Calculated properties

crystal & symmetry & system & functional & frequency at which the normalised accumulated lattice thermal conductivity for 100 nm crystallites reaches 50% [cm^-1] & frequency at which the normalised accumulated lattice thermal conductivity for 100 nm crystallites reaches 90% [cm^-1] \\
\hline
CaCo$_2$F$_6$ & P$\bar{3}$1m & 300 K & r²SCAN+U & 92 & 231 \\
Cs$_3$LaY$_2$S$_6$ & C2/m & 600 K & r²SCAN+rVV10 & 46 & 133 \\
Zn4BeS5 & I-4m2 & at 300 K & r2SCAN & 76 & 166 \\
PdSnS & P2$_1$3 & 300 K & r2SCAN & 60 & 109 \\
Na2BeF4 & P21/c & at 300 K & r2SCAN & 52 & 190 \\
h-MnInO$_3$ & P6$_3$cm & 600 K & r²SCAN+U & 82 & 342 \\
Ac$_3$O$_4$I & P4/mmm & 600 K & r2SCAN & 69 & 335 \\
Ba$_3$Fe$_2$TeO$_9$ & P6$_3$mc & 600 K & r²SCAN+U & 57 & 232 \\
AgInSiSe4 & I-4 & at 600 K & r²SCAN+rVV10 & 26 & 68 \\
MgMnV(PO4)2F2 & P-1 & at 300 K & r²SCAN+U & 105 & 287 \\
Ti3P-type Nb$_3$Si & P4$_2$/n & 600 K & r2SCAN & 83 & 146 \\
BeGeAsP & I2$_1$2$_1$2$_1$ & 300 K & r2SCAN & 90 & 169 \\
BiMg2FeO6 & R3 & at 600 K & r²SCAN+U & 74 & 196 \\
parawollastonite (CaSiO3) & P21/c & at 600 K & r2SCAN & 74 & 434 \\
AgMg$_3$(CO$_3$)$_4$ & C2 & 600 K & r2SCAN & 76 & 256 \\
AgScZrS$_4$ & Imma & 300 K & r2SCAN & 46 & 185 \\
CaPdTeO6 & P-31c & at 600 K & r2SCAN & 101 & 221 \\
BeZnSn2As4 & I-42m & at 300 K & r2SCAN & 67 & 166 \\
NaLa$_2$OsO$_6$ & P2$_1$/c & 600 K & r2SCAN & 55 & 148 \\
Ba$_3$TiSn$_2$O$_9$ & P$\bar{3}$m1 & 300 K & r2SCAN & 91 & 266 \\
Ba$_3$Al(BO$_3$)$_3$ & R$\bar{3}$ & 600 K & r2SCAN & 54 & 196 \\
Ba$_2$GeSe$_4$ & Ama2 & 600 K & r²SCAN+rVV10 & 31 & 110 \\
Cs2Cr2USe6 & C2/m & at 300 K & r²SCAN+rVV10 & 39 & 114 \\
CaCd$_2$As$_2$ & P$\bar{3}$m1 & 300 K & r2SCAN & 47 & 145 \\
Zn$_2$PdO$_4$ & P4$_1$22 & 600 K & r2SCAN & 68 & 131 \\
Ba$_8$V$_7$O$_{22}$ & C2/m & 600 K & r²SCAN+U & 57 & 370 \\
SnP$_2$O$_7$ & P$\bar{1}$ & 300 K & r2SCAN & 79 & 259 \\
Li$_2$GeO$_3$ & Cmc2$_1$ & 300 K & r2SCAN & 102 & 292 \\
FeV(PO$_4$)$_2$F$_2$ & P$\bar{1}$ & 300 K & r²SCAN+U & 92 & 338 \\
CoV$_2$S$_6$ & C2/m & 300 K & r²SCAN+rVV10 & 95 & 224 \\
La$_2$ZrSe$_5$ & Pnma & 300 K & r²SCAN+rVV10 & 48 & 131 \\
MnGa$_2$MoO$_6$ & C2/c & 600 K & r²SCAN+U & 76 & 210 \\